Computed values

We ran DFT-LDA on Mn3 N1 Pt1 [R3̄m, #166] (+2% biaxial strain in the (10-10) plane) and found that its D(E) averaged from about 0.4 eV below to about 0.4 eV above EF is 1.225 states/eV per atom and its largest atomic spin magnetic moment is 2.029 μB.
When WMo3 [P-1] is calculated with GGA-PBEsol, the D(E) averaged from about 0.4 eV below to about 0.4 eV above EF is 0.609 states/eV per atom and the total energy with respect to the P2/m-ordered phase is -1.108 meV per atom.
We ran GGA-PBEsol on rock-salt InSb and found that its D(E) averaged from about 0.4 eV below to about 0.4 eV above EF is 0.584 states/eV per atom and its relative energy vs. the wurtzite polymorph is 73.70 meV per atom.
We ran GGA-PBE on ZrTaNbN3 [C2] and found that its D(E) averaged from about 0.4 eV below to about 0.4 eV above EF is 0.386 states/eV per atom.